Computed values

With r2SCAN+rVV10, we obtain for the reaction Si2H6(g) → Si2H5* + H* (dissociative adsorption; Si2H5 goes to the Si rest atom and H to the Si adatom) at an adatom and the nearest rest atom (bare Si and bare Si) on clean Si(111)-(2×2) with adatoms (1.54 nm² simulation cell) a length of the new Si-Si bond in the product of 2.35 Å and a length of the new H-Si bond in the product of 1.50 Å.